Calculated properties

Crystal & Space group & System & Method & Remark & Result \\
\hline
monoclinic hafnia & P21/c & Ni_Hf, net spin 2 μB at charge -2 and 1 μB at charge -3 & DFT-HSE06 & the carrier changes its orbital on the way; one vibration describes it poorly; such barriers missed their lab check, and real ones can be far lower & classical capture barrier from the configuration-coordinate curves (electron capture at charge -2) 0.38 eV \\
amorphous Ga2O3 & - & Ga atom (bonded to 4 O; to 5 O without the defect; 3.27 Å from the defect) at an O vacancy (charge +2; the missing O was bonded to 2 Ga; nearest metals Ga at 2.4 Å, Ga at 2.7 Å, Ga at 3.0 Å, Ga at 3.3 Å and Ga at 3.5 Å) & LAK on r2SCAN geometries & such values missed their lab check; a learned potential made the glass; the sign means little, as η is near 1 & quadrupole coupling C_Q of ⁷¹Ga -21.1 MHz \\